We ran r2SCAN on LiOCN (space group #160) and found that its volume is 10.8 Å³/atom. When Ba3SrTa2O9 (space group #150) is calculated with r2SCAN, the density is 6.79 g/cm³, the energy above competing phases is 75 meV/atom and the cohesive energy is 6.49 eV/atom.